Q: What does DFT-r2SCAN give for the (110) face of beta-TaNO (slab thickness = 3.5 Å)?
A: The valence band maximum below the vacuum level is 5.90 eV.

Task: estimate the MS1 result for a nitrogen dopant on an oxygen site (next to 1 Nb and 2 Ru) in RuNbO4 (space group P-42_1m, #113) (on 1 of 16 sublattice sites).
Answer: average DOS within approximately ±0.4 eV of the Fermi level 0.300 states/eV per atom

Q: What does DFT-HSE06 give for the (100) face of Ga3Al2P3Sb2 (space group Imm2, #44) (slab thickness = 6.1 Å)?
A: The mean distance to the closest neighbouring atom is 2.407 angstrom, the slab thickness d between the centres of the outermost atoms is 4.919 angstrom and the shortest interatomic distance is 2.326 angstrom.

Task: estimate the vdW-DF3-opt2 result for neutral interstitial ruthenium in BaRu2Ge2 (space group Fddd, #70) (supercell size: 30 atoms).
Answer: average DOS within approximately ±0.4 eV of the Fermi level 0.487 states/eV per atom